formula  symmetry  theory  remark  result
GaFe$_{3}$Si$_{2}$  P6/mmm, #191  PBEsol+DMFT at 600 K with a fixed double counting  -  magnetic-ion share of the DMFT DOS at the gap edge where that share is smaller (0 if gapless or if a wide band sets the gap) 0.00 %
WFeO$_{4}$  P$\bar{1}$, #2  HSE  -  net magnetic moment μ 0.0 μ_B/atom
Al$_{4}$CdSb$_{4}$S(312) surface  I$\bar{4}$, #82  r2SCAN+rVV10  may be polar  specific surface energy 0.7 J/m²
B$_{18}$H$_{16}$S$_{2}$  P2$_{1}$/c, #14  r²SCAN  -  ΔE$_{f}$ -0.1 eV per atom